Calculated properties

- In₄PtPd₃Ba₂ [P4̄m2, tetragonal]: r2SCAN unscreened free-electron (Drude) plasma energy 4.21 eV, smallest principal value of unscreened ħω_p 2.93 eV, energy of the lowest plasmon mode 10.19 eV, localised surface plasmon Q factor (−ε_1/ε_2) for 633 nm light 0.81, solar absorptance of an opaque sample 34 %, visible light transmittance of a 10 nm film 40 %
- Au₂MnMg [P4/mmm, tetragonal]: r2SCAN unscreened free-electron (Drude) plasma energy 6.32 eV, smallest principal value of unscreened ħω_p 6.21 eV, localised surface plasmon Q factor (−ε_1/ε_2) for 633 nm light 0.33, solar absorptance of an opaque sample 29 %, visible light transmittance of a 10 nm film 23 %, spectral width of the indefinite-permittivity range 0.00 eV
- Au₄Pd₂Y [I4/mmm, tetragonal]: r2SCAN unscreened free-electron (Drude) plasma energy 4.43 eV, smallest principal value of unscreened ħω_p 3.46 eV, localised surface plasmon Q factor (−ε_1/ε_2) for 633 nm light 0.44, solar absorptance of an opaque sample 37 %, visible light transmittance of a 10 nm film 30 %, spectral width of the indefinite-permittivity range 0.00 eV
- RhMg₂Li [Fm3̄m, cubic]: r2SCAN unscreened free-electron (Drude) plasma energy 6.05 eV, energy of the lowest plasmon mode 5.83 eV, localised surface plasmon Q factor (−ε_1/ε_2) for 633 nm light 0.92, solar absorptance of an opaque sample 29 %, visible light transmittance of a 10 nm film 34 %, avg. Im ε_inter for λ from 800 to 2500 nm 30
- CaAu3Al3 [P21/m]: r2SCAN unscreened free-electron (Drude) plasma energy 4.21 eV, smallest principal value of unscreened ħω_p 3.68 eV, energy of the lowest plasmon mode 12.57 eV, localised surface plasmon Q factor (−ε_1/ε_2) for 633 nm light 0.81, solar absorptance of an opaque sample 31 %, visible light transmittance of a 10 nm film 30 %
- La2RhZnIn [P21/m]: r2SCAN unscreened free-electron (Drude) plasma energy 2.75 eV, smallest principal value of unscreened ħω_p 2.40 eV, energy of the lowest plasmon mode 11.60 eV, localised surface plasmon Q factor (−ε_1/ε_2) for 633 nm light 0.00, solar absorptance of an opaque sample 42 %, visible light transmittance of a 10 nm film 25 %
- TiTa3Nb4 [P4/mmm]: r2SCAN unscreened free-electron (Drude) plasma energy 7.42 eV, energy of the lowest plasmon mode 13.67 eV, localised surface plasmon Q factor (−ε_1/ε_2) for 633 nm light 0.32, solar absorptance of an opaque sample 32 %, visible light transmittance of a 10 nm film 32 %, spectral width of the indefinite-permittivity range 0.00 eV
- Mg2RhAu4 [I4/mmm]: r2SCAN unscreened free-electron (Drude) plasma energy 4.75 eV, smallest principal value of unscreened ħω_p 3.81 eV, energy of the lowest plasmon mode 8.59 eV, localised surface plasmon Q factor (−ε_1/ε_2) for 633 nm light 0.39, solar absorptance of an opaque sample 38 %, visible light transmittance of a 10 nm film 27 %
- Co₃Ge₇ [Im3̄m, cubic]: r2SCAN unscreened free-electron (Drude) plasma energy 1.71 eV, energy of the lowest plasmon mode 19.18 eV, solar absorptance of an opaque sample 43 %, visible light transmittance of a 10 nm film 12 %, avg. Im ε_inter for λ from 800 to 2500 nm 34
- BiInZn [F4̄3m, cubic]: r²SCAN+rVV10 unscreened free-electron (Drude) plasma energy 2.77 eV, energy of the lowest plasmon mode 11.70 eV, localised surface plasmon Q factor (−ε_1/ε_2) for 633 nm light 0.64, solar absorptance of an opaque sample 21 %, visible light transmittance of a 10 nm film 19 %, avg. Im ε_inter for λ from 800 to 2500 nm 117
- VW [P21/m]: r2SCAN unscreened free-electron (Drude) plasma energy 6.85 eV, smallest principal value of unscreened ħω_p 6.38 eV, energy of the lowest plasmon mode 10.72 eV, localised surface plasmon Q factor (−ε_1/ε_2) for 633 nm light 0.01, solar absorptance of an opaque sample 36 %, visible light transmittance of a 10 nm film 18 %
- Lu2Ru3Si5 [P4/mnc]: r2SCAN unscreened free-electron (Drude) plasma energy 1.83 eV, smallest principal value of unscreened ħω_p 1.44 eV, energy of the lowest plasmon mode 19.81 eV, solar absorptance of an opaque sample 53 %, visible light transmittance of a 10 nm film 24 %, spectral width of the indefinite-permittivity range 0.00 eV